Computed values

We ran detailed balance with unit sticking on RPBE//rev-vdW-DF2 on I2 adsorbate on the silicon-terminated (112) face of tetragonal-phase WSi₂ (remark: the same calculation in rev-vdW-DF2 missed its lab check on binding energies; some starts fell apart, so it may be short-lived) and found that its log10(k_d/s⁻¹) for desorption at 200 °C is 7.8, its log10(k_d/s⁻¹) for desorption at 300 °C is 9.1 and its log10(k_d/s⁻¹) for desorption at 400 °C is 10.0.
We ran r²SCAN with semicore states on an O atom (bonded to 1 In, 1 Ga and 1 Zn at 1.81 to 2.09 Å) in amorphous indium gallium zinc oxide with an atomic ratio of In:Ga:Zn = 1:3:2 (undefected host, quenched structure no. 4) (remark: such values missed their lab check; a learned potential made the glass) and found that its C_Q(¹⁷O) is 5.00 MHz.
When the aqueous GeH(SiH₃)F-SiH₃ + HF reaction (Ge–Si cleavage, SiGe cluster model) (3 extra explicit H2O, [etchant] = 1 M, associative pathway) is calculated with LC-ωPBE-D3(BJ)/SMD//B3LYP-D4 (remark: this method missed its lab check), the Gibbs energy change ΔG for forming the prereaction complex from the separated reactants at 25 °C is 22.6 kJ mol⁻¹, the relative Gibbs energy of the intermediate adduct (25 °C, separated reactants taken as zero) is 39.6 kJ mol⁻¹, the Gibbs free energy ΔG at 25 °C of the second transition state, in which the Ge–Si bond breaks and H is transferred, referenced to infinitely separated reactants is 165.2 kJ mol⁻¹ and the Gibbs free energy change from the separated reactants to the product complex at 25 °C is 2.3 kJ mol⁻¹.
When a Hf atom (bonded to 6 O at 1.98 to 2.38 Å; 3.5 Å from the defect's centre; 3.0 Å into the monoclinic HfO2(010) from the electrode's outer plane) at Cl on O's site (2.1 Å into the monoclinic HfO2(010) from the electrode's outer plane) in a stack of monoclinic HfO₂(010) sandwiched between W(110) electrodes with 5.6 additional O atoms/nm² is calculated with r²SCAN ΔSCF (remark: atoms' shifts narrowly missed their lab check; one small model of the interface; includes a wider rearrangement of the stack; atoms move off their sites; without the defect, a final state screened by an electron from the metal, up to 1 eV under the poorly screened one; a final state screened by an electron from the metal, up to 1 eV under the poorly screened one; the frozen core made Hf's shifts 21% too large in test molecules), the ΔBE (Hf 4f, same atom, with defect minus without) is -0.14 eV.
When a surface Al atom (bonded to 3 O, and to Cl of the adsorbate; 0.5 Å above the adsorbate-free surface's top heavy atom) beside reacted SiMeCl3 (split into CH3Cl2Si (on Al and O) and Cl (on Al)) on clean (0001) face of Al₂O₃ in the alpha phase (θ = 0.73 nm⁻²) is calculated with HSE06 ΔSCF on r²SCAN+rVV10 geometries (remark: its lab check passed, but had no case like this; its calibration, in a metal, may not carry over; other products may be lower), the Al 2p3/2 BE (vs. E_vac of the adsorbate-free surface, one-point calibration to experiment) is 77.82 eV.
We ran r²SCAN+rVV10 on the etch step *OH + *OH → *O + H2O(g) (H2O forming from OH and a neighbouring OH; once the site has reacted with 2 HBr) on (100) face of MgO with no preadsorbed species (1.41 nm² supercell) (remark: the initial surface may have a lower form) and found that its zero-point correction to the reaction energy (to the separated products) is -0.07 eV.
When a single gas-phase pair of neutral Ar and Cd atoms (lowest state found, impact parameter b = 0, vs. E_cm) is calculated with scalar-relativistic CCSD(T) (remark: not checked against measurements), the r_min at 1 eV is 2.453 angstrom, the r_min at 3 eV is 2.080 angstrom, the r_min at 10 eV is 1.707 angstrom, the r_min at 30 eV is 1.396 angstrom, the r_min at 100 eV is 1.071 angstrom and the r_min at 300 eV is 0.817 angstrom.
We ran detailed balance with unit sticking on RPBE//rev-vdW-DF2 on CH₃CHO adsorbed on the Co/Si-terminated CoSi₂(110) surface (remark: the same calculation in rev-vdW-DF2 missed its lab check on binding energies) and found that its log10(k_d/s⁻¹) for desorption at 200 °C is 9.0, its log10(k_d/s⁻¹) for desorption at 300 °C is 10.5 and its log10(k_d/s⁻¹) for desorption at 400 °C is 11.5.
We ran r²SCAN+rVV10 on HfCl4 adsorbed on θ-TaN(0001), with a full layer of NH in the places of the next N (0.89 nm² surface unit cell) (remark: its electronic state is in doubt) and found that its change in surface dipole moment per simulation cell upon adsorption (positive when its positive end faces outward) is -1.63 e Å, its work function change ΔΦ on adsorption is 3.32 eV, its ZPE correction to the adsorption energy is 0.00 eV and its harmonic ΔS of adsorption at 250 °C and 1 bar is -186 J/(mol K).
We ran DFT-PBEsol on YAl₂Ge₂ (P3̄m1, trigonal) (r2SCAN-relaxed structure) and found that its areal ballistic conductance for transport normal to the (0001) plane is 0.158 ×10¹⁵ S/m², its areal ballistic conductance for transport normal to the (101̄0) plane is 0.506 ×10¹⁵ S/m², its areal ballistic conductance for transport normal to the (112̄0) plane is 0.514 ×10¹⁵ S/m² and its areal ballistic conductance for transport normal to the (101̄1) plane is 0.454 ×10¹⁵ S/m².
When N on O's site next to a vacancy of O in HfO2 (Pca21) (charge 0, spin 1/2, on the O site with 3 Hf at a mean 2.10 Å and the O site with 4 Hf at a mean 2.18 Å, about C1 symmetry, nucleus: O with 3 Hf at 2.06 to 2.15 Å, 2.1 Å from the atom with the most spin) is calculated with DFT-HSE06 (remark: the electron may be partly the host's own), the p-orbital spin population in the atom's PAW sphere is 0.013 electrons.
We ran DFT-HSE06 on Hf_C in 4H-carborundum (substitutional site 2b, coordination number 4 with Si ligands, mean bond length at the site 1.88 Å) and found that its lowest stable charge state is -1 e.
When an O atom (bonded to C and Si, and to Ru of the surface; one of 2 alike) of intact adsorbed Si(OEt)4 on (2×2)-O_hcp/Ru(0001) at θ_O = 0.25 (θ = 0.99 nm⁻²) is calculated with RPBE ΔSCF on r²SCAN+rVV10 geometries (remark: not checked against measurements), the core-level O 1s binding-energy shift (relative to O bonded to C and Si in gaseous Si(OEt)4, after adding the adsorbate-free surface's work function) is -0.03 eV.
When the Σ13 [001] STGB with a (510) boundary plane in FCC Al is calculated with DFT-PBEsol (remark: the same calculation in r2SCAN missed its lab check), the γ_GB is 0.566 J/m².
When the gas-phase reaction Pt(acac)2 + HF → PtF(acac) + Hacac (acac: acetylacetonato) is calculated with ωB97M(2)//PBE0-D3(BJ) (remark: not checked against measurements; the saddle lies below the separated products; a lower saddle may have been missed; the barrier from the reactants' complex may be much higher), the Δ‡H (one step, 298 K, from separated reactants) is 109.0 kJ mol⁻¹.
We ran PBE0-D3(BJ)/SMD//B3LYP-D4 on HF-mediated Si–N bond cleavage in the Si(NH₂)₃-N(SiH₃)₂ cluster model of SiN_x in water (3 extra explicit H2O, [etchant] = 1 M, associative pathway) (remark: this method missed its lab check; probably overstates the barrier, as another protonated group would leave first; ωB97M-V's Si-N barriers are far below those from measured etch rates) and found that its ΔG‡(25 °C, largest rise from reactants or any earlier minimum, incl. off-path) is 73.8 kJ mol⁻¹ and its log10 of the per-bond transition state theory rate in s⁻¹ at 25 °C in 1 M etchant is -0.1.